Computed values

[r2SCAN+rVV10] La3PbO in Pm-3m, No. 221: density = 8.22 g/cm^3, energy above the lowest-energy combination of other phases = -1 meV per atom, E_coh = 5.37 eV per atom, electronic DOS g(EF) = 0.90 per eV per atom
[r2SCAN] Ti2WO6 in P21/c, No. 14, neutral missing O atom: total magnetic moment change ΔM upon vacancy formation = 0.00 μB
[r2SCAN] NiIr3Sb8 in P2/m, No. 10: heat of formation = -0.3 eV per atom
[r2SCANh] BiMg24Al15N32 in P1, No. 1, spin-restricted: calculated band gap Eg = 2.9 eV
[HSE06] Mg4ZnO5 in C2/m, No. 12: calculated band gap Eg = 5.4 eV
[HSE06] TiSn2O6 in P42/mnm, No. 136: n-type Fermi surface complexity factor Nv*K* from HSE06 = 1.1, me* (HSE06, lightest direction) = 0.55 m_0, HSE06 electron effective mass along the heaviest direction = 1.57 m_0, min[E_CB2(k) − E_CB1(k)] for k near the CBM (HSE06) = 0.96 eV, assured n-type complexity factor calculated with the HSE06 hybrid functional = 1.1, assured electron DOS mass mde calculated with the HSE06 hybrid functional = 1.05 m_0
[r2SCAN] Nb2Sb4O11 in P-1: total magnetic moment per atom = 0.0 μ_B/atom
[HSE06] RhSbTe in P213, No. 198: calculated minimum direct energy gap = 1.00 eV, calculated band gap including spin-orbit coupling = 0.75 eV
[r2SCAN+U+rVV10] Ba15SrMn8I48 in P1, No. 1 (remark: the magnetic order is undecided): total magnetic moment per atom = 0.1 μ_B/atom
[r2SCAN+rVV10] Ta6W in R-3, (11-20) surface: surface energy σ = 3.2 J m⁻²
[r2SCAN] Fe3Ni12Ge in P4/mmm, (113) surface: surface energy σ = 2.2 J m⁻²
[r2SCAN+rVV10] PbSn3 in P-4m2, No. 115: density = 6.43 g/cm^3, energy above the lowest-energy combination of other phases = 86 meV per atom, E_coh = 3.29 eV per atom, electronic DOS g(EF) = 0.09 per eV per atom
[RPBE] ThCu4Al8(1 0 0) surface in I4/mmm, No. 139: RPBE-calculated hydrogen adsorption energy ΔE_H* = -0.47 eV
[PET-MAD] C15 CaNi2(1 1 1) surface: ΔE_ads of undissociated H2O (relaxed and computed with an ML potential) = -1.01 eV
[r2SCAN] LaNi4Rh in Cmmm, No. 65: bulk elastic modulus = 153 GPa
[r2SCAN] Sc11Ge10(1 1 0) surface in I4/mmm, No. 139: WF = 4.5 eV
[r2SCAN] LaCu4Si2(0 4 1) surface in Cmmm, No. 65 (remark: on (041), next to La and Si): ΔE‡_diss(N2*, r²SCAN) = 1.31 eV, r2SCAN E_act for surface dissociation of N2 (gas-phase initial state) = 1.04 eV, E_ads(dissociated N2, adjacent fragments, r2SCAN) = -0.62 eV, r2SCAN transition-state energy for N2 dissociation = 1.045 eV
[r2SCAN] NiRuS4 in P21/c: site magnetic moment (max.) = 1.25 μB, net magnetization = 0.00 T, FM stabilisation energy against the most favourable competing order = -66 meV per magnetic atom
[r2SCAN] Ga2Ge2O7 in C2/c, No. 15: density = 4.95 g/cm^3, energy above the lowest-energy combination of other phases = 44 meV per atom, E_coh = 4.89 eV per atom
[r2SCAN] MnAl2Si(21-30) surface in P63/mmc, No. 194: WF = 4.4 eV
[r2SCAN+rVV10] PbGe3Se4 in Pm, No. 6: minimum anti-site pair energy = -0.25 eV
[PBEsol] Mn5B6 in Cmmm, No. 65: density = 6.54 g/cm^3, energy above the lowest-energy combination of other phases = 28 meV per atom, electronic DOS g(EF) = 0.49 per eV per atom
[r2SCAN] SrZnAl(1 0 1) surface in Pnma, No. 62: surface energy σ = 0.5 J m⁻²
[r2SCAN] HfAu9 in C2/m, No. 12: total magnetic moment per atom = 0.0 μ_B/atom